First-principles data

| crystal | system | theory | remark | result |
|---|---|---|---|---|
| amorphous Ga-Zn oxide (Ga:Zn = 2:1) | O atom (bonded to 2 Ga and 1 Zn at 1.84 to 2.02 Å), defect-free, quenched sample 7 | LAK on r2SCAN geometries | such values missed their lab check; a learned potential made the glass | electric quadrupole coupling constant C_Q of the O-17 nucleus 5.86 MHz |
| amorphous indium gallium zinc oxide with an atomic ratio of In:Ga:Zn = 2:3:1 | O atom (bonded to 1 In, 2 Ga and 1 Zn; 2.48 Å from the defect) at an O vacancy holding two H (charge 0; as two H on metals; the missing O was bonded to 2 In and 1 Ga; nearest metals Ga at 1.8 Å, In at 2.1 Å, In at 2.5 Å, Ga at 3.0 Å and Zn at 3.0 Å) | LAK on r2SCAN geometries | such values missed their lab check; a learned potential made the glass | electric quadrupole coupling constant C_Q of the O-17 nucleus 1.73 MHz |
| amorphous indium gallium zinc oxide with an atomic ratio of In:Ga:Zn = 3:2:1 | O atom (bonded to 3 In and 1 Zn; 2.86 Å from the defect) at an O vacancy (charge 0; the missing O was bonded to 1 In, 1 Ga and 1 Zn; nearest metals In at 1.8 Å, Ga at 2.5 Å, Zn at 2.6 Å, Zn at 2.7 Å and In at 3.3 Å) | r2SCAN | such values missed their lab check; a learned potential made the glass; it may ionize in a larger cell | electric quadrupole coupling constant C_Q of the O-17 nucleus 3.01 MHz; ηQ 0.16 |
| amorphous indium gallium zinc oxide with an atomic ratio of In:Ga:Zn = 2:1:2 | O atom (bonded to 2 In and 1 Ga; 3.76 Å from the defect) at an O vacancy (charge 0; the missing O was bonded to 1 In, 1 Ga and 1 Zn; nearest metals Ga at 1.6 Å, In at 1.6 Å, Zn at 2.0 Å, In at 3.3 Å and Zn at 3.4 Å) | HSE06 on r2SCAN geometries | such values missed their lab check; a learned potential made the glass | electric quadrupole coupling constant C_Q of the O-17 nucleus 4.16 MHz |
| amorphous indium gallium zinc oxide with an atomic ratio of In:Ga:Zn = 5:1:6 | O atom (bonded to 2 In and 2 Zn at 1.93 to 2.27 Å), defect-free, quenched sample 7 | r2SCAN with semicore states | such values missed their lab check; a learned potential made the glass | electric quadrupole coupling constant C_Q of the O-17 nucleus 2.13 MHz |
| amorphous In-Ga-Zn oxide (In:Ga:Zn = 1:4:1) | O atom (bonded to 3 Ga; 3.38 Å from the defect) at an O vacancy holding one H (charge -1; as H on metal; the missing O was bonded to 1 In and 2 Ga; nearest metals In at 1.8 Å, Ga at 1.8 Å, Ga at 2.4 Å, Ga at 3.2 Å and Ga at 3.3 Å) | LAK on r2SCAN geometries | such values missed their lab check; a learned potential made the glass; metals trap two of the electrons, and in HSE06 such forms are almost never as stable as charge +1; the sign means little, as η is near 1 | electric quadrupole coupling constant C_Q of the O-17 nucleus 3.88 MHz |
| amorphous indium gallium zinc oxide with an atomic ratio of In:Ga:Zn = 4:2:3 | O atom (bonded to 1 In and 2 Ga; 2.84 Å from the defect) at an O vacancy with one H 2.2 Å away (charge -1; as H on metal; the missing O was bonded to 1 In, 1 Ga and 2 Zn; the metals nearest to the vacant site are Zn at 1.4 Å, Ga at 1.5 Å, Zn at 2.0 Å, In at 2.4 Å and Zn at 3.4 Å) | LAK on r2SCAN geometries | such values missed their lab check; a learned potential made the glass; it may ionize in a larger cell; metals trap two of the electrons, and in HSE06 such forms are almost never as stable as charge +1 | electric quadrupole coupling constant C_Q of the O-17 nucleus 4.96 MHz |
| amorphous In-Zn mixed oxide with a molar In-to-Zn ratio of 1:2 | O atom (bonded to 2 In and 2 Zn; 2.61 Å from the defect) at interstitial H (charge -1; as H on metal; nearest metals Zn at 1.6 Å, Zn at 1.8 Å, Zn at 2.5 Å, In at 2.9 Å and Zn at 3.3 Å) | r2SCAN | such values missed their lab check; a learned potential made the glass; usually not the lowest form at this charge; the sign means little, as η is near 1 | electric quadrupole coupling constant C_Q of the O-17 nucleus 2.57 MHz; ηQ 0.93 |